DFT results

1. AgMg2AlTe4 in I-42m, no. 121: r²SCAN (remark: signs depend on the cell's orientation) second-order non-linear optical coefficient d14 -19.0 pm/V
2. K2ZnTe2 in Ibam, no. 72, holes: r²SCAN + spin-orbit coupling thermopower at 300 K for a doping level of 1e+18 cm⁻³ 558 uV/K, thermopower at 300 K for a doping level of 1e+19 cm⁻³ 363 uV/K, thermopower at 300 K for a doping level of 1e+20 cm⁻³ 189 uV/K, thermopower at 300 K for a doping level of 1e+21 cm⁻³ 64 uV/K
3. Ca2MgBiSb in Cmc21, no. 36: r²SCAN + spin-orbit coupling (remark: The undoped crystal's own electrons and holes change the coefficient by 10 μV/K or more up to 10¹⁹ per cm³ at 600 K and up to 10¹⁹ at 900 K, and the second set's often at heavier doping and lower temperature too. Those values hang on the gap, and on giving electrons and holes the same relaxation time. r2SCAN usually makes a gap too narrow. HSE06 gives these bands a gap of 0.35 eV) undoped conductivity σ along lattice vector c divided by scattering time τ at 300 K 0.010 ×10¹⁸ per Ω m s, undoped conductivity σ along lattice vector c divided by scattering time τ at 600 K 0.27 ×10¹⁸ per Ω m s, undoped conductivity σ along lattice vector c divided by scattering time τ at 900 K 0.93 ×10¹⁸ per Ω m s
4. Ag2HgSiTe2Se2 in C2: r²SCAN + spin-orbit coupling (remark: The undoped crystal's own electrons and holes change the coefficient by 10 μV/K or more up to 10¹⁸ per cm³ at 600 K and up to 10¹⁹ at 900 K, and the second set's often at heavier doping and lower temperature too. Those values, of which some even have their sign reversed, hang on the gap, and on giving electrons and holes the same relaxation time. r2SCAN usually makes a gap too narrow. HSE06 gives these bands a gap of 0.88 eV) undoped thermopower S at 300 K with relaxation time inversely proportional to the DOS -804 uV/K, undoped thermopower S at 600 K with relaxation time inversely proportional to the DOS -411 uV/K, undoped thermopower S at 900 K with relaxation time inversely proportional to the DOS -270 uV/K
5. La3MnGaSe7 in P63: r²SCAN+rVV10 maximum phonon wavenumber 275 1/cm, highest LO phonon frequency at Γ 275 1/cm, centroid of the phonon DOS 132 1/cm, equivalent Debye temperature for the first phonon frequency moment 253 K, widest gap in the phonon density of states 32 1/cm, zero-point energy 24.5 meV/atom
6. PtSe2O5 in C2/c, no. 15: r²SCAN and r²SCAN+rVV10 static dielectric constant κ 6.7
7. BaSrTe2 in P4/mmm: r²SCAN+rVV10 r.m.s. amplitude of thermal vibration of Ba along the c-axis at T = 298 K 0.109 Å, rms thermal displacement of Ba atoms normal to the c axis at 298 K 0.107 Å, r.m.s. amplitude of thermal vibration of Sr along the c-axis at T = 298 K 0.118 Å, rms thermal displacement of Sr atoms normal to the c axis at 298 K 0.119 Å, r.m.s. amplitude of thermal vibration of Te along the c-axis at T = 298 K 0.113 Å, rms thermal displacement of Te atoms normal to the c axis at 298 K 0.112 Å
8. NiTa2O6 in P42/mnm, no. 136, evaluated at temperature T = 600 K: r²SCAN+U median mean free path (MFP) of heat-conducting phonons 5.6 nm, median velocity of the phonons responsible for heat conduction 2.8 km/s, median heat-carrier lifetime 2.0 ps
9. Ba3Fe3NbSi2O14 in P321, no. 150, evaluated at temperature T = 600 K: r²SCAN+U phonon frequency below which 50% of the heat is carried for a grain size of 100 nm 49 1/cm, phonon frequency below which 90% of the heat is carried for a grain size of 100 nm 298 1/cm
10. KP4N7 in Pnma, at 300 K: r²SCAN third-order anharmonic force in classically sampled thermal configurations as a percent of the harmonic force 12, four-phonon percentage of the total scattering rate of heat-carrying phonons 11, percent of lattice heat conduction due to interband phonon tunneling 6
11. BaZnB2O5 in C2, no. 5, evaluated at temperature T = 300 K: r²SCAN lattice heat conductivity 3.0 W/mK, isotope-pure lattice thermal conductivity (LTC) 3.0 W/mK, polycrystalline lattice thermal conductivity (100 nm grain size) 2.2 W/mK, phonon thermal diffusivity 1.5 mm²/s, ρc_v 2.05 MJ/(m³ K), anharmonic linewidth/frequency (heat-capacity-weighted, %) 3.8
12. B2 W0.5Mo0.5: PBEsol + spin-orbit coupling plasma energy ħω_p 7.2 eV, rms Fermi velocity 0.77 ×10⁶ m/s, ω_log 21 meV, λ-weighted rms phonon frequency √⟨ω²⟩ 23 meV, λ⟨ω²⟩ 180 meV², phonon energy ħω where cumulative λ(ω) reaches λ/2 23 meV